Calculated properties

According to rev-vdW-DF2, bismuth sulfobromide (P3̄m1, no. 164) has a barrier height for layer gliding of 1.16 meV/Å^2 and an energy barrier for interlayer sliding at the more resistant gap if two exist of 2.48 meV/Å^2. At the r²SCAN+rVV10 level, SnNiP₂S₆ (R3, no. 146) shows a barrier height for layer gliding of 1.39 meV/Å^2. According to r²SCAN+rVV10, ZnNiP2S6 (C2) has a barrier height for layer gliding of 1.23 meV/Å^2.